DFT results

WC run on Sr5Mg in P4/mmm, #123 finished: density of electronic states g(E) within roughly 0.2 eV on either side of the Fermi level = 1.337 states/eV per atom
PBEsol run on ZnSiN2 in I-42d, #122, -0.5% biaxial strain in the (001) plane finished: elastic strain energy = 0.561 meV/atom, mean biaxial stress (tension positive) = -1.416 GPa